Computed values

With DFT (PBEsol), we obtain for YNiAl2 in Cmmm a formation energy per atom of -0.59 eV per atom.
With DFT-LDA, we obtain for the Co-Ni-Al compound Co4NiAl5 in P4/mmm (remark: doubtful: it includes the strain energy of another functional's geometry) a formation energy per atom of -0.63 eV per atom.
With SevenNet-0 (machine-learned potential), we obtain for the Lu-Sc-Ni-Ga compound LuScNiGa in I4/mmm a formation energy per atom of -0.56 eV per atom.
Calculations on Na3Sr3Sb2Bi in P-62m with DFT (PBEsol) yield a formation energy per atom of -0.82 eV per atom.
Calculations on TeP2O6Cl2 in P-3 with DFT-LDA (remark: doubtful: it includes the strain energy of another functional's geometry) yield a formation energy per atom of -1.77 eV per atom.
With rVV10, we obtain for a sheet of Ti2SiAsTe2 in P-4m2 (1 layer) a formation energy per atom of -0.47 eV per atom.
With DFT-LDA, we obtain for the Y-Rh-Al compound Y2RhAl8 in P4/mmm a formation energy per atom of -0.59 eV per atom.
Calculations on the Ti-Nb-Cu compound TiNb2Cu12 in I4/m with r2SCAN+rVV10 (remark: doubtful: it includes the strain energy of another functional's geometry) yield a formation energy per atom of 0.05 eV per atom.